Simulation summary

ZrMnO4 (P21/c) was studied in MACE-MPA-0 (machine-learned potential), where its shear modulus (Hill average) equals 79.63 GPa, its Young's modulus (Hill average) equals 203.8 GPa, its Poisson's ratio (Hill average) equals 0.280, its longitudinal speed of sound in a polycrystal equals 7.195 km/s, its transverse speed of sound in a polycrystal equals 3.980 km/s and its elastic Debye temperature equals 583.7 K.

Within MACE-MPA-0 (machine-learned potential), Ta2W3C2N3 (P3m1) is found to have a formation energy of -0.38 eV per atom.

Within HSE06 hybrid DFT, Zr2Ti2BiSb (I4mm) is found to have a volume of 20.9 Å³ per atom.

Within r2SCAN meta-GGA, Mn3Se4 (Fd-3m) (remark: not the ground state) is found to have a spin polarisation near the Fermi level of 99.97 %, a shear modulus (Hill average) of 16.54 GPa, a Young's modulus (Hill average) of 45.83 GPa, an elastic constant C11 of 76.76 GPa, an elastic constant C12 of 61.79 GPa and an elastic constant C44 of 27.90 GPa.

Within DFT (PBEsol), Ga2AlAs3 (Cmc21) (Cmc21 order with 44% unlike pairs) is found to have a volume of 22.8 Å³ per atom.

Ru3Ga2B2 (Cmmm) (+3.6% strain along [001], no Poisson relaxation) was studied in r2SCAN meta-GGA, where its density of states within about 0.2 eV of the Fermi level equals 0.519 states/eV per atom, its energy relative to the unstrained cell equals 16.56 meV/atom and its uniaxial stress, positive in tension equals 10.94 GPa.

IrSbP (P21/c) (biaxially strained by -0.8% in the (001) plane) was studied in r2SCAN meta-GGA (remark: doubtful), where its hole mass (harmonic mean over directions) equals 0.337 m_e.

YTaS4 (P2/m) was studied in HSE06+D3(BJ), where its calculated band gap equals 0.66 eV.

Within HSE06 hybrid DFT, HfCrRuAl (F-43m) (+2.4% biaxial strain parallel to (111), zero out-of-plane strain) is found to have a largest spin moment on one atom of 3.464 μB.

Within DFT (PBEsol), Zr8CoNiGa2 (P422) is found to have a formation energy of -0.39 eV per atom.

Ti2CuAl3 (P63/mmc) (+3.6% shear strain between [11-20] and [0001]) was studied in PET-OMat-S (machine-learned potential), where its energy relative to the unstrained cell equals 4.882 meV/atom and its shear stress equals 2.827 GPa.

Within r2SCAN meta-GGA, MgV2B6 (P6/mmm) is found to have a density of 4.315 g/cm³, a mean distance to the nearest neighbour of 1.917 Å, a lattice constant a of 5.193 Å, a lattice constant c of 3.148 Å and a mean distance from the V site to its 12 nearest neighbours of 2.335 Å.